With r2SCAN, we obtain for ordered Ga₀.₂Al₀.₈As₀.₄Sb₀.₆ in I4̄m2, #119 an orientationally averaged effective hole mass (harmonic average) of 0.202 mₑ.
Calculations on KSbSSe in Cm, #8 with r2SCAN (remark: doubtful) yield an orientationally averaged effective hole mass (harmonic average) of 1.378 mₑ.
Calculations on SrCaRuH₆ in F4̄3m, #216 with PBEsol (remark: doubtful) yield an orientationally averaged effective hole mass (harmonic average) of 8.634 mₑ.
Calculations on ordered Ba₂Sn₀.₅Ge₀.₅O₄ in Pm, #6 with PBEsol yield an orientationally averaged effective hole mass (harmonic average) of 1.087 mₑ and an enthalpy of mixing ΔH_mix from the Ama2 end members Ba₂GeO₄ and Ba₂SnO₄ of 5.261 meV per atom.
With BLYP, we obtain for Ca₂WO₅ in C2, #5 (remark: doubtful) an orientationally averaged effective hole mass (harmonic average) of 2.333 mₑ.
Calculations on RbYIn₂I₆ in R3, #146 with MS-PBEl yield an orientationally averaged effective hole mass (harmonic average) of 0.917 mₑ.
Calculations on SrPbSe₂ in R3̄m, #166 with r2SCAN yield an orientationally averaged effective hole mass (harmonic average) of 0.367 mₑ.
Calculations on CsHSe in R3m with HLE17 yield an orientationally averaged effective hole mass (harmonic average) of 1.343 mₑ.
Calculations on K2CeCuAgS4 in Cm with PBEsol (remark: doubtful) yield an orientationally averaged effective hole mass (harmonic average) of 1.096 mₑ.
Calculations on Zn₃SnSi₂O₉ in C2, #5 with r2SCAN (remark: doubtful) yield an orientationally averaged effective hole mass (harmonic average) of 1.987 mₑ.
With PBEsol+D3, we obtain for LiCuGa₂Se₄ in I4̄2m, #121 an orientationally averaged effective hole mass (harmonic average) of 0.338 mₑ, a G_VRH of 21.53 GPa, a VRH Young's modulus of 57.29 GPa, an elastic stiffness c11 of 73.68 GPa, an elastic stiffness c12 of 48.71 GPa and an elastic stiffness c13 of 46.36 GPa.
Calculations on RbLiCdTe₂ in I4̄m2, #119 with HSE06 (remark: doubtful) yield an orientationally averaged effective hole mass (harmonic average) of 0.548 mₑ.
Calculations on Ag₄SiSe₄ in Cm, #8 with PBEsol (remark: doubtful: the gap is so narrow that the bands may be inverted) yield an orientationally averaged effective hole mass (harmonic average) of 0.964 mₑ.
Calculations on Y2VAsO8 in I-4 with HSE06 (remark: doubtful) yield an orientationally averaged effective hole mass (harmonic average) of 2.773 mₑ.
With PBEsol, we obtain for Ba5SSe4 in Immm an orientationally averaged effective hole mass (harmonic average) of 0.479 mₑ, a G_VRH of 23.37 GPa, a VRH Young's modulus of 58.99 GPa, a Poisson's ratio from the Hill-averaged bulk and shear moduli of 0.262 and a longitudinal sound velocity v_l (polycrystalline) of 3.812 km s⁻¹.
Calculations on BeZnMg₆S₈ in Amm2, #38 with LDA (remark: doubtful) yield an orientationally averaged effective hole mass (harmonic average) of 0.575 mₑ.